Calculated properties

We ran rev-vdW-DF2 on a 2D slab of Mn2P2S3Te3 (Cm) (1L) (remark: doubtful) and found that its work function is 5.10 eV. We ran rSCAN on a 2D slab of 1T-TiSe2 (2 monolayers) and found that its work function is 5.53 eV. When LiS (P63/mmc) is calculated with GW (G0W0 from PBE), the calculated band gap is 2.53 eV. We ran PBEsol on LiZnPS4 (I-4) and found that its formation energy is -0.69 eV per atom.